DFT results

AlRh (No. 221), suspended (110)-oriented film, 1.89 nm in thickness,, number of atomic layers N = 9 by RPBE on rescaled r2SCAN geometries (remark: not checked against measurements) → per-atom excess energy E_exc vs. bulk (0 K) 0.143 eV/atom, energy relative to bulk, normalised to the nominal surface area (T = 0 K) 1.60 J/m²
Mo3Al (Pm-3n), free-standing 0.42 nm diameter [111] nanowire, 8 atoms per repeat, as Al2Mo6 by RPBE on rescaled r2SCAN geometries (remark: not checked against measurements; partly reconstructed from the ideal cut) → per-atom excess energy E_exc vs. bulk (0 K) 2.239 eV/atom, energy relative to bulk, normalised to the nominal surface area (T = 0 K) 2.47 J/m²
AlCo (No. 221), suspended (110)-oriented film, 0.4 nm in thickness,, number of atomic layers N = 2 by RPBE on rescaled PBEsol geometries (remark: not checked against measurements) → per-atom excess energy E_exc vs. bulk (0 K) 0.760 eV/atom, energy relative to bulk, normalised to the nominal surface area (T = 0 K) 2.09 J/m²
Au (Fm-3m), free-standing 1.47 nm diameter [111] nanowire, 69 atoms per repeat by PBEsol on rescaled r2SCAN geometries (remark: not checked against measurements) → per-atom excess energy E_exc vs. bulk (0 K) 0.365 eV/atom, energy relative to bulk, normalised to the nominal surface area (T = 0 K) 1.25 J/m²
W (Im-3m), free-standing 1.75 nm thick (100) film, 11 atomic layers by r²SCAN (remark: not checked against measurements) → per-atom excess energy E_exc vs. bulk (0 K) 0.501 eV/atom, energy relative to bulk, normalised to the nominal surface area (T = 0 K) 4.38 J/m²
Rh (No. 225), suspended (110)-oriented film, 0.27 nm in thickness,, number of atomic layers N = 2 by RPBE on rescaled r2SCAN geometries (remark: not checked against measurements) → per-atom excess energy E_exc vs. bulk (0 K) 1.118 eV/atom, energy relative to bulk, normalised to the nominal surface area (T = 0 K) 1.71 J/m²
TaAs (No. 109), freestanding NW (wire axis ∥ [110], D = 0.6 nm), Ta₄As₄ per period, 8 atoms in total by RPBE on rescaled r2SCAN geometries (remark: not checked against measurements; partly reconstructed from the ideal cut) → per-atom excess energy E_exc vs. bulk (0 K) 0.518 eV/atom, energy relative to bulk, normalised to the nominal surface area (T = 0 K) 0.71 J/m²
Pt (Fm-3m), free-standing 2.26 nm thick (111) film, 10 atomic layers by RPBE on rescaled PBEsol geometries (remark: not checked against measurements) → per-atom excess energy E_exc vs. bulk (0 K) 0.110 eV/atom, energy relative to bulk, normalised to the nominal surface area (T = 0 K) 1.28 J/m²
AlNi (No. 221), freestanding NW (wire axis ∥ [100], D = 1.29 nm), Al₁₆Ni₁₆ per period, 32 atoms in total by PBEsol on rescaled r2SCAN geometries (remark: not checked against measurements) → per-atom excess energy E_exc vs. bulk (0 K) 0.521 eV/atom, energy relative to bulk, normalised to the nominal surface area (T = 0 K) 2.30 J/m²
Ir (No. 225), suspended (111)-oriented film, 2.22 nm in thickness,, number of atomic layers N = 10 by PBEsol on rescaled r2SCAN geometries (remark: not checked against measurements) → per-atom excess energy E_exc vs. bulk (0 K) 0.213 eV/atom, energy relative to bulk, normalised to the nominal surface area (T = 0 K) 2.68 J/m²
CoSi (No. 198), suspended (100)-oriented film, 0.66 nm in thickness,, 12 atomic layers, both surfaces Co/Si-terminated and cleaved 1.32 Å above the next Co/Si layer by r²SCAN (remark: not checked against measurements; magnetic here, unlike the bulk, perhaps spuriously) → per-atom excess energy E_exc vs. bulk (0 K) 0.510 eV/atom, energy relative to bulk, normalised to the nominal surface area (T = 0 K) 2.55 J/m²
Co (No. 194), freestanding NW (wire axis ∥ [0001], D = 0.58 nm), 10 atoms per unit cell by RPBE on rescaled PBEsol geometries (remark: not checked against measurements) → per-atom excess energy E_exc vs. bulk (0 K) 1.091 eV/atom, energy relative to bulk, normalised to the nominal surface area (T = 0 K) 2.32 J/m²
Ru (No. 194), suspended (112̄0)-oriented film, 0.27 nm in thickness,, number of atomic layers N = 2 by RPBE on rescaled r2SCAN geometries (remark: not checked against measurements) → per-atom excess energy E_exc vs. bulk (0 K) 1.644 eV/atom, energy relative to bulk, normalised to the nominal surface area (T = 0 K) 2.58 J/m²
Ru2Si (Pnma), free-standing 0.45 nm diameter [010] nanowire, 5 atoms per repeat, as Ru3Si2 by RPBE on rescaled r2SCAN geometries (remark: not checked against measurements) → energy ΔE above the bulk crystal at T = 0 K with diamond-phase Si as the reservoir for atoms in excess of stoichiometry 1.589 eV/atom, surface energy per nominal area at 0 K (excess atoms referenced to diamond-cubic Si) 2.18 J/m²
AlPt (No. 198), freestanding NW (wire axis ∥ [111], D = 1.09 nm), Al₂₇Pt₂₇ per period, 54 atoms in total by r²SCAN (remark: not checked against measurements; partly reconstructed from the ideal cut) → per-atom excess energy E_exc vs. bulk (0 K) 0.699 eV/atom, energy relative to bulk, normalised to the nominal surface area (T = 0 K) 2.10 J/m²
CoSi₂ (No. 225), suspended (111)-oriented film, 3.99 nm in thickness,, 39 atomic layers, Si termination top and bottom, bulk-truncated d12(Si–Co) = 0.77 Å by PBEsol on rescaled r2SCAN geometries (remark: not checked against measurements) → per-atom excess energy E_exc vs. bulk (0 K) 0.068 eV/atom, energy relative to bulk, normalised to the nominal surface area (T = 0 K) 1.73 J/m²